Simulation summary

With r2SCAN, we obtain for a Fe_Al center in wurtzite AlN (+2 charge state with 3 unpaired e⁻) (remark: rough, as its electronic state depends on the k-points) a distance from Fe to N (the nearest N) of 1.84 Å and a distance from Fe to N (the 2nd to 4th nearest N) of 1.85 Å.